Computed values

DFT (LDA) gives Sb replacing S (Sb_{S}) in Ga2CS [R3m] (site fraction 1/7) a computed widest gap near the Fermi level of 0.989 eV and a computed gap between filled and empty levels of 0.000 eV.
DFT-PBEsol predicts that B at the Zn position in ordered Zn0.5Cd0.5Te [#115] (substituted fraction x = 1/8) has a computed widest gap near the Fermi level of 0.941 eV and a computed gap between filled and empty levels of 0.000 eV.
DFT-PBEsol predicts that a neutral Rb vacancy defect (Vac_{Rb}) in ZrRbCsCl6 [F-43m] (supercell size: 36 atoms) has a computed widest gap near the Fermi level of 3.617 eV and a computed gap between filled and empty levels of 0.000 eV.
PBE0 gives Sn replacing Ti (Sn_{Ti}) (site 1 of 2) in Ti2SrBaO6 [R3m] (site fraction 1/6) a computed widest gap near the Fermi level of 4.289 eV and a computed gap between filled and empty levels of 4.289 eV. Measurements on Ba0.5Sr0.5TiO3 (alloy, Pm-3m) find an optical gap of 3.05 eV (film, spin-coated at 5500 rpm on Si, annealed at 850 C, Tauc plot from reflectance).